Calculated properties

- Al2 Be3 Ni1 (#63): DFT (r2SCAN) bulk elastic modulus 145 GPa
- Hg3 La2 Zn1 (#191): DFT (r2SCAN) bulk elastic modulus 59 GPa
- Li2 O2 Pt1 (#71): DFT (r2SCAN) bulk elastic modulus 103 GPa
- Al3 C3 Y1 (#160): DFT (r2SCAN) bulk elastic modulus 163 GPa
- As1 Ir1 Yb1 (#189): DFT (r2SCAN) bulk elastic modulus 139 GPa
- Hf4 Ir1 Os3 (#229): DFT (r2SCAN) bulk elastic modulus 231 GPa
- CrB-type YbSi: DFT (r2SCAN) bulk elastic modulus 68 GPa
- Cd1 Mg1 Pd2 (#123): DFT (r2SCAN) bulk elastic modulus 116 GPa
- Au2 Gd1 Lu1 (#225): DFT (r2SCAN) bulk elastic modulus 98 GPa
- Cr3 Fe1 Hf2 (#166), without spin polarization: DFT-PBE bulk elastic modulus 195 GPa
- B3 K1 O5 (#15): r2SCAN+rVV10 bulk elastic modulus 45 GPa
- Br6 Cs1 Hg2 Li1 (#1): r2SCAN+rVV10 bulk elastic modulus 15 GPa